Computed values

CI2La2 (space group P-3m1, No. 164) was studied in vdW-DF-cx, where its Voigt–Reuss–Hill shear modulus equals 17.43 GPa, its Hill-averaged Young's modulus equals 44.16 GPa, its elastic stiffness coefficient c11 equals 77.34 GPa, its elastic stiffness coefficient c12 equals 27.29 GPa and its elastic stiffness coefficient c13 equals 12.17 GPa.
chromium iridium telluride (CrIr2Te4) (space group C2/m, No. 12) was studied in PET-OMat-S (machine-learned potential), where its Voigt–Reuss–Hill shear modulus equals 34.21 GPa, its Hill-averaged Young's modulus equals 85.66 GPa, its VRH Poisson's ratio equals 0.252, its longitudinal wave velocity of the polycrystalline aggregate equals 3.305 km s⁻¹, its transverse wave speed c_T in a polycrystalline solid equals 1.903 km s⁻¹ and its elastic-constant Debye temperature T_D equals 218.8 K.
Within MACE-MPA-0 (machine-learned potential), NbMoSi2C4 (space group P3m1) is found to have a Voigt–Reuss–Hill shear modulus of 67.83 GPa, a Hill-averaged Young's modulus of 179.5 GPa, an elastic stiffness coefficient c11 of 291.1 GPa, an elastic stiffness coefficient c12 of 103.0 GPa, an elastic stiffness coefficient c13 of 132.9 GPa and an elastic stiffness coefficient c33 of 210.4 GPa.
Within PET-OMat-S (machine-learned potential), magnesium cadmium beryllium selenide (Mg3Cd2BeSe6) (space group P3m1, No. 156) is found to have a Voigt–Reuss–Hill shear modulus of 15.02 GPa, a Hill-averaged Young's modulus of 40.69 GPa, an elastic stiffness coefficient c11 of 63.15 GPa, an elastic stiffness coefficient c12 of 38.35 GPa, an elastic stiffness coefficient c13 of 33.50 GPa and an elastic stiffness coefficient c33 of 86.03 GPa.
Within PET-OMat-S (machine-learned potential), Ge5SnTe6 (space group P2/m, No. 10) is found to have a Voigt–Reuss–Hill shear modulus of 26.95 GPa, a Hill-averaged Young's modulus of 66.94 GPa, a VRH Poisson's ratio of 0.242, a longitudinal wave velocity of the polycrystalline aggregate of 3.586 km s⁻¹, a transverse wave speed c_T in a polycrystalline solid of 2.093 km s⁻¹ and an elastic-constant Debye temperature T_D of 227.4 K.
MgTl2P2 (space group P63/mmc) was studied in PET-OMAD-S (machine-learned potential), where its Voigt–Reuss–Hill shear modulus equals 18.75 GPa, its Hill-averaged Young's modulus equals 49.87 GPa, its elastic stiffness coefficient c11 equals 81.81 GPa, its elastic stiffness coefficient c12 equals 31.53 GPa, its elastic stiffness coefficient c13 equals 29.48 GPa and its elastic stiffness coefficient c33 equals 94.86 GPa.
Within BLYP, lithium silver aluminum selenide (LiAgAl2Se4) (space group I-42m, No. 121) is found to have a Voigt–Reuss–Hill shear modulus of 19.00 GPa, a Hill-averaged Young's modulus of 49.38 GPa, an elastic stiffness coefficient c11 of 58.33 GPa, an elastic stiffness coefficient c12 of 38.24 GPa and an elastic stiffness coefficient c13 of 29.77 GPa.
Within MACE-MPA-0 (machine-learned potential), CuAgSb2Se4 (space group Pmn21) is found to have a Voigt–Reuss–Hill shear modulus of 12.36 GPa, a Hill-averaged Young's modulus of 32.69 GPa, a VRH Poisson's ratio of 0.322, a longitudinal wave velocity of the polycrystalline aggregate of 2.863 km s⁻¹, a transverse wave speed c_T in a polycrystalline solid of 1.466 km s⁻¹ and an elastic-constant Debye temperature T_D of 164.2 K.
Sn3Cd2SeTe4 (space group R3m) was studied in PET-MAD-S 1.6 (machine-learned potential), where its Voigt–Reuss–Hill shear modulus equals 18.91 GPa, its Hill-averaged Young's modulus equals 49.72 GPa, its elastic stiffness coefficient c11 equals 68.86 GPa, its elastic stiffness coefficient c12 equals 33.36 GPa, its elastic stiffness coefficient c13 equals 32.89 GPa and its elastic stiffness coefficient c33 equals 65.75 GPa.
Within PET-OMat-S (machine-learned potential), MgO6PbTiZn (space group R3, No. 146) is found to have a Voigt–Reuss–Hill shear modulus of 57.03 GPa, a Hill-averaged Young's modulus of 150.4 GPa, an elastic stiffness coefficient c11 of 240.2 GPa, an elastic stiffness coefficient c12 of 111.9 GPa, an elastic stiffness coefficient c13 of 86.81 GPa and an elastic stiffness coefficient c33 of 203.8 GPa.
C7H7ClN2O (space group P-1, No. 2) was studied in rVV10, where its Voigt–Reuss–Hill shear modulus equals 5.12 GPa, its Hill-averaged Young's modulus equals 13.85 GPa and its VRH Poisson's ratio equals 0.353.
Within PET-OMat-S (machine-learned potential), PdNi2Zn intermetallic (space group P4/mmm, No. 123) (fixed PdNi2Al cell) is found to have a Voigt–Reuss–Hill shear modulus of 51.35 GPa, a Hill-averaged Young's modulus of 139.9 GPa, an elastic stiffness coefficient c11 of 200.3 GPa, an elastic stiffness coefficient c12 of 170.9 GPa, an elastic stiffness coefficient c13 of 144.7 GPa and an elastic stiffness coefficient c33 of 206.0 GPa.
Within PET-OMat-S (machine-learned potential), Y3Rh2Au (space group P4/mmm) is found to have a Voigt–Reuss–Hill shear modulus of 36.65 GPa, a Hill-averaged Young's modulus of 97.77 GPa, an elastic stiffness coefficient c11 of 147.1 GPa, an elastic stiffness coefficient c12 of 80.88 GPa, an elastic stiffness coefficient c13 of 68.31 GPa and an elastic stiffness coefficient c33 of 153.1 GPa.
Sc4NiPd2Zn intermetallic (space group R-3m, No. 166) was studied in MACE-MPA-0 (machine-learned potential), where its Voigt–Reuss–Hill shear modulus equals 35.40 GPa, its Hill-averaged Young's modulus equals 93.76 GPa, its elastic stiffness coefficient c11 equals 138.3 GPa, its elastic stiffness coefficient c12 equals 68.39 GPa, its elastic stiffness coefficient c13 equals 60.84 GPa and its elastic stiffness coefficient c33 equals 143.9 GPa.
MnNi5 intermetallic (space group P-62m, No. 189) was studied in MEAM (force field), where its Voigt–Reuss–Hill shear modulus equals 80.81 GPa, its Hill-averaged Young's modulus equals 211.6 GPa, its elastic stiffness coefficient c11 equals 305.9 GPa, its elastic stiffness coefficient c12 equals 146.1 GPa, its elastic stiffness coefficient c13 equals 106.1 GPa and its elastic stiffness coefficient c33 equals 332.4 GPa.
Within PET-OMat-S (machine-learned potential), Hf5MnRh4 intermetallic (space group P4/mmm, No. 123) is found to have a Voigt–Reuss–Hill shear modulus of 49.65 GPa, a Hill-averaged Young's modulus of 136.1 GPa, an elastic stiffness coefficient c11 of 224.5 GPa, an elastic stiffness coefficient c12 of 147.3 GPa, an elastic stiffness coefficient c13 of 148.7 GPa and an elastic stiffness coefficient c33 of 244.8 GPa.